clean Rh(100) surface after uptake of 10.5 S atoms/nm², removal of one surface atom as Rh(g), simulation cell with a 1.15 nm² cross-section parallel to the surface | r2SCAN+rVV10 (remark: not checked against measurements; a rebuilt layer, which a real surface needn't reach; an upper bound; r2SCAN+rVV10's magnetism here may be an artefact) | E_rem, lowest value among the sites found, any ligands sourced from the surface: 6.47 eV
initially bare 4H-SiC(11-20) slab + 7.5 I nm⁻², removal of one surface atom as SiI(g), simulation cell with a 1.07 nm² cross-section parallel to the surface | RPBE//r2SCAN+rVV10 (remark: not checked against measurements; an upper bound) | E_rem, lowest value among the sites found, any ligands sourced from the surface: 5.91 eV
GaAs(110) slab, initially bare, with H surface coverage of 11.8 atoms per square nanometre, removal of one surface atom as GaH2(g), simulation cell with a 1.35 nm² cross-section parallel to the surface | RPBE//r2SCAN+rVV10 (remark: not checked against measurements; a rebuilt layer, which a real surface needn't reach; an upper bound) | E_rem, lowest value among the sites found, any ligands sourced from the surface: 2.81 eV
initially bare ZrN(100), after replacing 9.5 N per nm² by 3 F each, removal of one surface atom as ZrF2(g), simulation cell with a 0.84 nm² cross-section parallel to the surface | rev-vdW-DF2//r2SCAN+rVV10 (remark: not checked against measurements; a rebuilt layer, which a real surface needn't reach; an upper bound; its electronic state is in doubt) | E_rem, lowest value among the sites found, any ligands sourced from the surface: 4.82 eV